{"compound": "polar orthorhombic Pca21 phase of HfO2 in which yttrium replaces 12.5% of the cations, filling consecutive cation planes normal to c one at a time, and 3.12% of the oxygen atoms are removed for charge balance", "system": "cell and ions relaxed to zero stress, Hf28Y4O62 cell, single-domain state, 1 along the long axis, 3 along P measured from the fluorite phase", "method": "r2SCAN", "remark": "not checked against measurements; a more distorted form of the stress-free polar phase is lower", "stiffness coefficient C44 [GPa]": 84, "stiffness coefficient C55 [GPa]": 78, "stiffness coefficient C66 [GPa]": 108}
{"compound": "polar orthorhombic (Pca21) ZrO2", "system": "monodomain (101) film at a biaxial strain of 0%, Voigt axes set with 1 on the long axis and 3 on the polarization vector counted from the fluorite structure", "method": "r2SCAN", "remark": "not checked against measurements", "stiffness coefficient C44 [GPa]": 86, "stiffness coefficient C55 [GPa]": 84, "stiffness coefficient C66 [GPa]": 122}
{"compound": "polar orthorhombic HfO2 (space group 29) with a cation-site Ti fraction of 6.25%", "system": "single-domain (111) epitaxial film at +1% in-plane biaxial strain, single Hf30Ti2O64 SQS, 1 ∥ long axis, 3 ∥ polarization defined relative to the fluorite phase", "method": "PBEsol", "remark": "not checked against measurements", "stiffness coefficient C44 [GPa]": 85, "stiffness coefficient C55 [GPa]": 72, "stiffness coefficient C66 [GPa]": 120}
{"compound": "polar Pca2₁ phase of ZrO2 with 3.12 cat.% Co and compensating vacancies on 1.56% of O sites", "system": "σ = 0, Zr31CoO63 SQS (one configuration), monodomain, direction 1 = longest axis, direction 3 = +P defined from the fluorite structure", "method": "LDA", "remark": "not checked against measurements; the gap is narrow, which makes responses unsure", "stiffness coefficient C44 [GPa]": 79, "stiffness coefficient C55 [GPa]": 80, "stiffness coefficient C66 [GPa]": 118}
{"compound": "polar orthorhombic Hf0.75Zr0.25O2 (S.G. 29, Pca21), 4.69% O site vacancies, uncompensated", "system": "σ = 0, Hf24Zr8O61 SQS (one configuration), monodomain, direction 1 = longest axis, direction 3 = +P defined from the fluorite structure", "method": "HSE06", "remark": "not checked against measurements", "stiffness coefficient C44 [GPa]": 93, "stiffness coefficient C55 [GPa]": 86, "stiffness coefficient C66 [GPa]": 128}
{"compound": "polar Pca2₁ phase of HfO2 with 6.25 cat.% Gd and compensating vacancies on 1.56% of O sites", "system": "single-domain (111) epitaxial film at -1% in-plane biaxial strain, single Hf30Gd2O63 SQS, 1 ∥ long axis, 3 ∥ polarization defined relative to the fluorite phase", "method": "r2SCAN+rVV10", "remark": "not checked against measurements", "stiffness coefficient C44 [GPa]": 93, "stiffness coefficient C55 [GPa]": 90, "stiffness coefficient C66 [GPa]": 129}
{"compound": "Pca2_1 Hf0.5Zr0.5O2:(Gd,Ga) with 6.25% Gd and 6.25% Ga on the cation sublattice and 3.12% charge-compensating V_O on the O sublattice", "system": "σ = 0, Hf14Zr14Gd2Ga2O62 SQS (one configuration), monodomain, direction 1 = longest axis, direction 3 = +P defined from the fluorite structure", "method": "r2SCAN", "remark": "not checked against measurements", "stiffness coefficient C44 [GPa]": 74, "stiffness coefficient C55 [GPa]": 62, "stiffness coefficient C66 [GPa]": 100}
{"compound": "polar orthorhombic (Pca21) ZrO2 with Mg on 3.12% of the cation sites and compensating vacancies on 1.56% of the O sites", "system": "stress-free, one quasi-random Zr31MgO63 cell, single domain, axis 1 the long one and 3 along the polarization as counted from fluorite", "method": "PBEsol", "remark": "not checked against measurements", "stiffness coefficient C44 [GPa]": 76, "stiffness coefficient C55 [GPa]": 75, "stiffness coefficient C66 [GPa]": 110}
{"compound": "ZrO2 in the polar orthorhombic (Pca2₁) phase with anion-site N (3.12%) and compensating vacancies on 1.56% of the O sites", "system": "(111) layer strained -2% along both in-plane axes, Zr32O61N2 cell, single ferroelectric domain, long axis labeled 1, polarized along axis 3 relative to the fluorite structure", "method": "r2SCAN", "remark": "not checked against measurements", "stiffness coefficient C44 [GPa]": 82, "stiffness coefficient C55 [GPa]": 82, "stiffness coefficient C66 [GPa]": 117}
{"compound": "polar Pca2₁ phase of ZrO2 with 6.25 cat.% Lu and compensating vacancies on 1.56% of O sites", "system": "single-domain (111) epitaxial film at +2% in-plane biaxial strain, single Zr30Lu2O63 SQS, 1 ∥ long axis, 3 ∥ polarization defined relative to the fluorite phase", "method": "r2SCAN+rVV10", "remark": "not checked against measurements", "stiffness coefficient C44 [GPa]": 73, "stiffness coefficient C55 [GPa]": 53, "stiffness coefficient C66 [GPa]": 91}
{"compound": "Pca2_1 ZrO2:(Y,Ga) with 3.12% Y and 3.12% Ga on the cation sublattice and 1.56% charge-compensating V_O on the O sublattice", "system": "σ = 0, Zr30YGaO63 SQS (one configuration), monodomain, direction 1 = longest axis, direction 3 = +P defined from the fluorite structure", "method": "HSE06", "remark": "not checked against measurements", "stiffness coefficient C44 [GPa]": 78, "stiffness coefficient C55 [GPa]": 67, "stiffness coefficient C66 [GPa]": 106}
{"compound": "polar Pca2₁ phase of HfO2 with 6.25 cat.% La and compensating vacancies on 1.56% of O sites", "system": "single-domain (111) epitaxial film at -3% in-plane biaxial strain, single Hf30La2O63 SQS, 1 ∥ long axis, 3 ∥ polarization defined relative to the fluorite phase", "method": "r2SCAN+rVV10", "remark": "not checked against measurements", "stiffness coefficient C44 [GPa]": 90, "stiffness coefficient C55 [GPa]": 84, "stiffness coefficient C66 [GPa]": 121}